Within PBE, a (10-10)-oriented ordered CsCl0.5Br0.5 surface (R-3m, no. 166) (7.4 Å thick film) is found to have a mean nearest-neighbour (NN) spacing of 3.405 Å, a film thickness (nucleus to nucleus) of 7.070 Å and a closest atom–atom distance of 3.305 Å.